DFT results

1. NiPtGeSi (Pmn21): SevenNet-0 (machine-learned potential) bulk modulus 141 GPa
2. MnCoTe2 (Pmma), -3% biaxial strain in the (001) plane: AM05 magnetic moment 0.55 μB per atom
3. CsPbBrCl<sub>2</sub> perovskite (P4/mmm): r²SCAN electron effective mass 0.23 electron masses
4. monoclinic Pd<sub>3</sub>Co<sub>3</sub>Si<sub>2</sub>Ge (Pm): GGA-PBEsol shortest distance from Si to its first shell of neighbours 2.198 Å, longest distance from Si to its first shell of neighbours 2.732 Å
5. rhombohedral InGa<sub>3</sub>AlSb<sub>5</sub> (R3m): GGA-PBE shear modulus (Hill average) 25.28 GPa, Young's modulus (Hill average) 63.50 GPa, elastic constant C11 79.93 GPa, elastic constant C12 26.98 GPa, elastic constant C13 22.41 GPa, elastic constant C33 87.10 GPa
6. monoclinic Co<sub>2</sub>Ni<sub>2</sub>GeSi<sub>3</sub> (Pm): GFN1-xTB (tight binding) lowest optical phonon at the zone centre (negative if imaginary) 103.2 cm⁻¹
7. Zn2SSe (P3m1), P3m1 order with 12% unlike pairs: mBJ calculated band gap 2.76 eV
8. NaLiTa2O6 (R32), +4.5% uniaxial strain along [1-100]: r²SCAN (remark: doubtful) electron effective mass 0.59 electron masses
9. tetragonal SnO: PBE+D3(BJ) density of states within about 0.4 eV of the Fermi level 0.046 states/eV per atom, energy relative to the Cmc21 structure -123.3 meV/atom
10. hexagonal HfRhGe (P-62m), +2% biaxial strain parallel to (0001), zero out-of-plane strain: GGA-PBEsol calculated band gap 0.00 eV
11. K2TaVO6 (P4/mmm): r²SCAN (remark: doubtful: the gap is so narrow that the bands may be inverted) hole mass (harmonic mean over directions) 1.688 m_e
12. orthorhombic Hf<sub>2</sub>Mo<sub>2</sub>CN (Cmmm), +3% (010) biaxial strain: GGA-PBEsol volume 14.2 Å³ per atom
13. orthorhombic ordered Ge<sub>0.75</sub>Si<sub>0.25</sub> (Pmn2<sub>1</sub>), under uniaxial strain of +0.75% in the [001] direction: GGA-PBEsol volume 22.2 Å³ per atom
14. rhombohedral BaSrNb<sub>2</sub>O<sub>6</sub> (R-3m), lattice parameters set to BaSrTi<sub>2</sub>O<sub>6</sub> values: r²SCAN density of states within about 0.2 eV of the Fermi level 0.228 states/eV per atom
15. SnGe4Te5 (Cm), -1.2% biaxial strain in the (001) plane: r²SCAN longest distance from Te to its first shell of neighbours 3.404 Å, strain normal to the (001) plane 1.522 %
16. trigonal Cd<sub>6</sub>Te<sub>5</sub>Se (P31m), +1.6% (0001) biaxial strain: SevenNet-l3i5 (machine-learned potential) energy relative to the unstrained cell 3.447 meV/atom, mean in-plane stress, positive in tension 0.960 GPa